Relaxed structures from a DFT study of Mg on Al's site at the Al core of the 90° Shockley partial in AlAs (F-43m)

They can include metastable forms and reference structures, such as a clean host or a free molecule. Learned potentials proposed many of the starting structures, and made any amorphous part.

The defect in the dipole's cell (Al287As288Mg, net moment 1 μB), relaxed in r2SCAN:
576
Lattice="19.6482 -19.728 0.0167 22.0094 19.728 -0.0284 0 0 16.0645" pbc="T T T"
As 15.688 -13.558 0.014
Al 18.015 -12.737 0.01
As 10.991 -10.278 0.022
As 17.98 -10.271 0.01
Al 20.303 -9.453 0.006
As 20.336 -6.988 0.009
As 27.229 -6.995 0.001
Al 8.614 -6.155 0.019
Al 22.656 -6.161 0.002
Al 29.54 -6.207 0.016
Al 15.709 -6.149 0.001
As 36.283 -3.784 -0.004
As 8.53 -3.698 0.019
As 22.782 -3.696 -0.001
As 29.605 -3.743 0.004
Al 3.837 -2.864 0.008
Al 18.196 -2.867 0.001
As 3.552 -0.406 0.007
Al 1.192 0.42 0
Al 7.916 0.432 0.031
As 35.491 2.831 0.016
As 21.187 2.878 -0.004
As 14.423 3.039 0.012
Al 23.522 3.714 -0.01
Al 37.817 3.706 -0.008
Al 9.881 3.809 0.005
Al 16.708 3.78 0.015
As 30.655 6.107 0.029
As 16.764 6.218 0.014
As 23.634 6.172 -0.002
Al 12.169 7.015 0
Al 19.062 7.019 0.006
Al 25.967 6.983 0.001
Al 32.995 6.959 0.003
As 12.16 9.446 -0.006
As 26 9.447 -0.001
As 19.072 9.468 0.009
Al 14.464 10.239 0.028
Al 21.375 10.29 0
Al 28.329 10.266 0.008
As 21.333 12.748 -0.002
As 28.301 12.734 -0.006
Al 16.726 13.5 -0.001
Al 23.641 13.57 -0.008
As 23.534 16.03 -0.015
Al 18.894 16.835 -0.015
Al 30.646 3.622 0.075
As 14.433 12.681 0.063
Al 31.926 -3.013 0.199
Al 13.979 0.648 0.288
As 32.485 -0.607 0.699
Al 11.686 0.632 1.483
As 34.77 -0.607 1.769
As 12.273 -3.605 1.893
As 28.818 -0.472 1.91
Al 24.355 0.427 1.928
As 16.998 -16.843 2.019
Al 19.312 -16.018 2.013
As 19.184 -13.559 2.015
As 26.07 -13.516 1.991
Al 14.483 -12.768 2.023
Al 21.495 -12.741 2.008
As 14.476 -10.282 2.017
As 21.453 -10.279 2.011
As 28.338 -10.261 2.003
Al 16.812 -9.45 2.019
Al 30.653 -9.508 2.014
Al 9.831 -9.421 2.036
Al 23.759 -9.449 2.009
As 30.642 -7.08 2.011
As 16.849 -6.975 2.023
As 23.784 -6.991 2.009
As 9.845 -6.928 2.025
Al 19.188 -6.16 2.016
Al 26.093 -6.18 2.004
Al 12.194 -6.092 1.969
As 5.042 -3.679 2.028
As 19.315 -3.694 2.02
As 26.185 -3.719 1.993
Al 35.15 -3.037 2.02
Al 21.658 -2.859 2.002
Al 28.494 -2.931 1.999
Al 14.705 -2.823 2
As 21.995 -0.407 1.983
Al 4.667 0.42 2.04
Al 17.541 0.418 2.042
Al 39.346 0.431 1.975
As 4.242 2.865 1.997
As 17.775 2.877 2.019
As 24.689 2.876 1.987
As 10.989 2.954 1.972
Al 34.207 3.574 2.02
Al 20.078 3.714 2.015
Al 27.062 3.672 1.993
Al 6.492 3.768 1.967
Al 13.253 3.824 1.999
As 27.142 6.143 2.003
As 34.154 6.074 2.004
As 20.182 6.172 2.014
As 13.307 6.253 2.019
Al 8.712 7.032 1.975
Al 15.616 7.009 2.022
Al 22.493 7.003 2.01
Al 29.489 6.951 2.04
As 15.618 9.448 2.032
As 29.516 9.438 2.017
As 22.525 9.463 2.01
Al 17.914 10.271 2.019
Al 24.844 10.286 2.008
As 17.869 12.722 2.021
As 24.815 12.751 2.004
Al 20.161 13.556 2.006
Al 27.136 13.584 2.006
As 20.045 16.013 1.997
Al 22.334 16.852 1.986
As 22.03 19.31 1.957
Al 32.935 -6.299 2.113
Al 7.365 -2.806 2.054
As 15.267 -0.423 2.079
As 31.766 2.778 2.131
As 32.89 -3.867 2.237
As 7.048 -0.351 2.157
Al 31.061 0.405 2.409
As 11.83 -0.41 3.737
Al 11.194 -2.782 3.948
As 38.128 -0.42 3.923
Al 27.692 0.405 3.886
Al 35.74 0.408 3.927
As 20.451 -16.854 4.025
Al 22.749 -16.026 4.022
As 15.683 -13.568 4.027
As 22.633 -13.569 4.02
Al 18.01 -12.744 4.023
Al 24.927 -12.738 4.015
As 10.996 -10.292 4.034
As 17.979 -10.278 4.023
As 24.882 -10.288 4.017
Al 20.301 -9.458 4.02
Al 27.182 -9.485 4.012
Al 13.319 -9.417 4.022
As 20.334 -6.994 4.021
As 27.177 -7.049 4.013
As 13.34 -6.925 4.008
Al 29.494 -6.334 4.018
Al 22.651 -6.163 4.015
Al 15.695 -6.128 4.035
Al 8.686 -6.03 4.032
As 29.481 -3.919 3.99
As 22.769 -3.702 4.01
As 8.719 -3.51 4.029
Al 3.793 -2.879 4.021
Al 18.18 -2.853 4.032
Al 25.089 -2.878 3.998
As 3.442 -0.428 3.984
As 25.379 -0.422 3.972
Al 1.123 0.418 3.991
Al 20.907 0.424 4.032
As 28.21 2.83 4.022
As 14.338 2.871 3.981
As 21.21 2.876 4.017
As 35.462 2.855 4.011
As 7.574 3.024 3.993
Al 16.634 3.701 4.018
Al 23.542 3.708 4.004
Al 37.805 3.695 3.993
Al 9.864 3.812 3.982
As 9.863 6.25 3.972
As 16.728 6.157 4.026
As 23.652 6.172 4.011
Al 32.996 6.944 4.02
Al 12.16 7.035 4.019
Al 19.031 6.985 4.021
Al 25.984 6.993 4.011
As 19.054 9.441 4.024
As 12.152 9.465 4.019
As 26.026 9.466 4.011
Al 14.467 10.223 4.047
Al 21.357 10.274 4.018
Al 28.357 10.306 4.019
As 21.314 12.732 4.015
As 28.363 12.795 4.007
Al 16.717 13.519 4.037
Al 23.621 13.556 4.008
As 23.5 16.013 3.997
Al 18.875 16.854 3.994
As 36.271 -3.755 4.061
As 15.798 -3.657 4.051
As 18.562 -0.408 4.092
Al 14.112 0.4 4.068
Al 30.625 3.621 4.131
As 30.649 6.104 4.07
As 14.446 12.653 4.083
Al 31.697 -3.043 4.233
Al 8.067 0.627 4.226
As 31.169 -0.624 4.703
Al 10.368 0.621 5.384
As 28.877 -0.63 5.757
As 10.993 2.946 5.949
As 16.966 -16.853 6.034
Al 19.285 -16.029 6.034
As 19.17 -13.568 6.035
As 26.064 -13.523 6.035
Al 14.516 -12.731 6.04
Al 21.482 -12.749 6.032
As 14.491 -10.255 6.031
As 21.442 -10.288 6.031
As 28.335 -10.265 6.02
Al 23.747 -9.461 6.025
Al 30.645 -9.491 6.042
Al 9.833 -9.428 6.04
Al 16.825 -9.444 6.034
As 30.633 -7.06 6.047
As 16.861 -6.977 6.033
As 23.764 -7.006 6.026
As 9.844 -6.935 6.031
Al 19.197 -6.162 6.032
Al 26.074 -6.215 6.025
Al 12.185 -6.077 6.032
As 26.14 -3.763 6.013
As 5.006 -3.715 6.019
As 19.325 -3.701 6.033
As 12.245 -3.585 6.04
Al 28.453 -3.048 5.99
Al 21.665 -2.866 6.026
Al 7.315 -2.825 6.005
As 34.792 -0.456 5.972
As 6.74 -0.427 5.987
As 22.007 -0.417 6.04
Al 4.471 0.407 6.027
Al 24.336 0.435 6.007
Al 39.287 0.416 5.957
As 4.223 2.869 6.017
As 17.747 2.869 6.03
As 24.675 2.882 6.02
Al 13.275 3.744 5.989
Al 20.064 3.699 6.021
Al 27.036 3.691 6.014
Al 6.487 3.758 6.025
As 34.202 6.15 6.028
As 13.297 6.192 6.008
As 20.174 6.16 6.025
As 27.135 6.156 6.025
Al 8.71 7.024 5.986
Al 15.599 6.989 6.034
Al 22.489 6.988 6.019
As 22.519 9.449 6.022
As 29.512 9.448 6.032
Al 17.906 10.258 6.032
Al 24.837 10.269 6.018
As 17.866 12.708 6.038
As 24.8 12.73 6.012
Al 20.152 13.56 6.019
Al 27.119 13.557 6.008
As 20.03 16.019 6.008
Al 22.318 16.854 6
As 21.994 19.312 5.962
Al 32.935 -6.284 6.099
Al 35.102 -2.914 6.053
Al 14.653 -2.8 6.076
Al 17.372 0.424 6.091
As 31.941 2.839 6.139
Al 34.282 3.681 6.057
Al 29.48 6.968 6.06
As 15.609 9.432 6.053
As 32.888 -3.854 6.17
As 14.988 -0.351 6.216
Al 32.518 0.44 6.421
As 10.192 -0.412 7.669
Al 10.824 -2.791 7.939
As 25.546 -0.421 7.949
Al 27.946 0.403 7.901
Al 9.864 3.793 7.931
As 20.448 -16.858 8.042
Al 22.749 -16.032 8.046
As 15.685 -13.565 8.05
As 22.639 -13.57 8.039
Al 18.01 -12.741 8.048
Al 24.925 -12.71 8.036
As 17.978 -10.274 8.045
As 24.892 -10.262 8.035
Al 20.301 -9.455 8.042
Al 27.199 -9.465 8.032
Al 13.321 -9.43 8.044
As 20.334 -6.99 8.043
As 27.207 -7.018 8.035
As 13.355 -6.946 8.03
Al 8.61 -6.155 8.034
Al 22.654 -6.163 8.038
Al 15.708 -6.15 8.045
As 29.551 -3.79 8.035
As 36.253 -3.755 8.049
As 8.521 -3.703 8.014
As 15.829 -3.687 8.05
As 22.781 -3.699 8.034
Al 3.803 -2.879 8.032
Al 18.194 -2.871 8.048
Al 25.107 -2.866 8.021
As 38.249 -0.424 7.997
Al 1.096 0.41 8.026
Al 7.881 0.376 7.955
Al 20.866 0.423 8.034
Al 35.905 0.361 8.014
As 28.248 2.847 7.996
As 35.479 2.822 8.048
As 7.633 2.861 7.99
As 21.186 2.872 8.036
As 14.404 3.016 8.026
Al 23.522 3.707 8.027
Al 37.798 3.694 8.029
Al 16.69 3.766 8.037
As 9.854 6.229 7.985
As 16.754 6.205 8.042
As 23.634 6.165 8.032
Al 12.16 7.005 8.008
Al 19.052 7.01 8.034
Al 25.968 6.976 8.034
Al 32.998 6.952 8.042
As 12.156 9.439 8.02
As 25.999 9.439 8.031
As 19.064 9.46 8.039
Al 21.366 10.283 8.029
Al 28.328 10.26 8.04
As 21.318 12.74 8.026
As 28.297 12.725 8.022
Al 16.707 13.526 8.038
Al 23.625 13.559 8.019
As 23.505 16.016 8.005
Al 18.868 16.845 8.02
As 10.992 -10.282 8.056
Al 29.513 -6.235 8.05
As 3.423 -0.431 8.056
As 18.529 -0.423 8.068
Al 30.65 3.614 8.115
As 30.657 6.102 8.064
Al 14.457 10.242 8.058
As 14.423 12.683 8.099
Al 31.844 -3.002 8.205
Al 13.956 0.624 8.294
As 32.247 -0.635 8.569
Al 11.593 0.694 9.324
As 12.216 -3.539 9.934
As 10.982 3.001 9.936
As 26.079 -13.541 10.023
Al 21.493 -12.745 10.048
As 21.452 -10.284 10.046
As 28.344 -10.276 10.036
Al 23.757 -9.453 10.046
Al 30.656 -9.506 10.041
As 30.645 -7.077 10.042
As 23.781 -6.996 10.044
As 9.836 -6.925 10.048
Al 26.089 -6.187 10.04
Al 12.173 -6.05 10.005
As 5.002 -3.719 10.046
As 26.178 -3.728 10.033
Al 7.314 -2.853 10.021
Al 21.661 -2.864 10.04
Al 28.484 -2.935 10.036
Al 14.666 -2.833 10.041
As 28.795 -0.478 9.985
As 34.76 -0.513 9.966
As 6.944 -0.444 10.001
As 22.002 -0.412 10.027
Al 4.624 0.401 10.03
Al 24.363 0.422 9.966
Al 39.346 0.421 10.017
As 4.267 2.859 10.024
As 24.692 2.871 10.023
Al 6.542 3.735 10.006
Al 20.06 3.704 10.047
Al 27.067 3.667 10.027
Al 13.248 3.848 9.993
As 27.143 6.138 10.037
As 34.156 6.062 10.042
As 20.17 6.162 10.044
As 13.305 6.27 10.036
Al 8.72 7.013 10.002
Al 15.616 7.015 10.046
Al 22.484 6.993 10.04
As 29.515 9.432 10.05
As 22.514 9.452 10.039
Al 17.911 10.274 10.046
Al 24.833 10.272 10.037
As 17.865 12.724 10.046
As 24.796 12.732 10.03
Al 20.157 13.558 10.036
Al 27.115 13.555 10.03
As 20.04 16.013 10.023
Al 22.328 16.848 10.016
As 22.026 19.305 10.018
As 16.99 -16.85 10.055
Al 19.301 -16.025 10.054
As 19.183 -13.564 10.051
Al 14.481 -12.773 10.059
As 14.476 -10.285 10.052
Al 16.812 -9.454 10.055
Al 9.83 -9.42 10.064
As 16.85 -6.98 10.062
Al 32.93 -6.256 10.141
Al 19.189 -6.165 10.053
As 19.319 -3.7 10.06
Al 35.144 -2.914 10.071
Al 17.467 0.416 10.104
As 17.747 2.869 10.052
Al 34.218 3.554 10.065
Al 29.493 6.944 10.076
As 15.616 9.453 10.061
As 32.89 -3.823 10.239
As 15.152 -0.419 10.158
As 31.776 2.757 10.164
Al 31.069 0.376 10.408
As 11.378 -0.305 11.787
Al 27.677 0.411 11.936
Al 35.88 0.403 11.937
Al 22.775 -16.038 12.05
Al 24.94 -12.746 12.042
As 24.89 -10.294 12.048
Al 27.19 -9.49 12.043
Al 13.313 -9.412 12.049
As 27.185 -7.052 12.046
As 13.331 -6.914 12.03
Al 29.5 -6.329 12.048
Al 22.654 -6.165 12.05
As 29.492 -3.914 12.025
As 22.774 -3.706 12.047
As 8.648 -3.548 12.042
Al 25.093 -2.881 12.038
Al 11.077 -2.788 11.995
As 3.501 -0.428 12.041
As 25.373 -0.426 12.016
As 38.24 -0.416 12.023
Al 1.168 0.417 12.036
Mg 8.246 0.486 11.964
As 14.287 2.906 12.01
As 21.199 2.873 12.047
As 7.654 2.973 12.018
Al 16.615 3.701 12.047
Al 23.535 3.705 12.033
Al 37.813 3.7 12.032
Al 9.883 3.819 11.963
As 23.645 6.168 12.041
As 9.89 6.252 12.013
Al 32.997 6.944 12.05
Al 19.025 6.982 12.049
Al 25.978 6.988 12.041
Al 12.177 7.055 12.043
As 26.017 9.459 12.042
Al 21.356 10.272 12.047
Al 28.349 10.295 12.049
As 21.316 12.731 12.043
As 28.345 12.778 12.035
Al 23.622 13.555 12.037
As 23.507 16.013 12.026
Al 18.897 16.857 12.035
As 20.471 -16.857 12.057
As 15.693 -13.564 12.06
As 22.646 -13.578 12.052
Al 18.016 -12.742 12.057
As 10.992 -10.289 12.066
As 17.984 -10.278 12.057
Al 20.305 -9.459 12.054
As 20.339 -6.997 12.055
Al 8.664 -6.056 12.055
Al 15.691 -6.131 12.067
As 36.289 -3.75 12.071
As 15.786 -3.659 12.081
Al 3.804 -2.884 12.051
Al 18.172 -2.859 12.064
As 18.535 -0.411 12.124
Al 20.89 0.422 12.06
Al 13.926 0.462 12.082
As 28.212 2.832 12.059
As 35.488 2.85 12.059
As 30.653 6.09 12.105
As 16.716 6.158 12.056
As 19.052 9.438 12.05
As 12.16 9.482 12.05
Al 14.473 10.243 12.074
As 14.449 12.675 12.106
Al 16.726 13.53 12.062
Al 30.636 3.601 12.159
Al 31.712 -3.034 12.251
As 31.203 -0.616 12.773
As 28.892 -0.617 13.793
As 12.221 -3.581 14.05
Al 28.472 -3.033 14.021
As 34.862 -0.465 13.963
As 6.99 -0.408 14.045
Al 4.655 0.407 14.03
Al 24.325 0.44 14.035
Al 39.384 0.429 14.013
Al 11.022 0.66 13.98
As 4.276 2.863 14.038
As 24.672 2.885 14.049
As 11.005 3.048 14.027
Al 6.545 3.747 14.026
Al 20.056 3.7 14.049
Al 27.032 3.7 14.041
As 13.307 6.238 14.05
Al 8.723 7.023 14.023
Al 22.486 6.99 14.049
Al 24.838 10.273 14.05
As 24.804 12.736 14.045
Al 27.125 13.562 14.041
As 20.057 16.016 14.042
Al 22.347 16.854 14.039
As 22.076 19.315 14.025
As 16.989 -16.847 14.071
Al 19.306 -16.026 14.065
As 19.182 -13.564 14.066
As 26.084 -13.531 14.062
Al 14.519 -12.729 14.065
Al 21.494 -12.748 14.06
As 14.492 -10.255 14.054
As 21.45 -10.286 14.063
As 28.347 -10.264 14.054
Al 23.755 -9.458 14.053
Al 30.654 -9.482 14.077
Al 9.828 -9.425 14.073
Al 16.826 -9.445 14.063
As 16.863 -6.98 14.06
As 23.774 -7.004 14.058
As 30.645 -7.048 14.079
As 9.832 -6.931 14.065
Al 32.948 -6.275 14.129
Al 19.198 -6.165 14.061
Al 26.084 -6.209 14.055
Al 12.175 -6.083 14.055
As 26.158 -3.758 14.05
As 5.02 -3.707 14.056
As 19.326 -3.705 14.058
Al 21.665 -2.868 14.055
Al 35.142 -2.927 14.064
Al 7.333 -2.833 14.068
Al 14.632 -2.799 14.098
As 22.004 -0.418 14.06
Al 17.323 0.434 14.1
As 17.73 2.874 14.058
Al 34.3 3.688 14.08
Al 13.322 3.808 14.054
As 20.169 6.162 14.056
As 27.131 6.162 14.056
As 34.204 6.155 14.06
Al 15.616 7.007 14.069
Al 29.479 6.967 14.087
As 15.617 9.448 14.081
As 29.509 9.447 14.064
As 22.518 9.452 14.053
Al 17.917 10.26 14.061
As 17.881 12.707 14.059
Al 20.167 13.559 14.054
As 32.916 -3.838 14.195
As 14.886 -0.331 14.202
As 31.961 2.826 14.185
Al 32.628 0.442 14.464
As 10.219 -0.469 15.935
Al 27.925 0.417 15.914
Al 35.977 0.393 15.941
As 13.36 -6.958 16.044
Al 10.862 -2.873 16.012
Al 25.107 -2.863 16.048
As 18.536 -0.42 16.05
As 25.535 -0.416 15.976
As 38.289 -0.43 16.022
Al 20.868 0.428 16.043
As 7.643 2.896 16.047
As 28.243 2.856 16.024
As 9.863 6.24 16.035
As 20.472 -16.855 16.07
Al 22.772 -16.031 16.059
As 22.651 -13.567 16.066
Al 24.934 -12.701 16.055
As 24.903 -10.251 16.062
Al 13.324 -9.437 16.067
Al 27.21 -9.447 16.06
As 15.832 -3.685 16.059
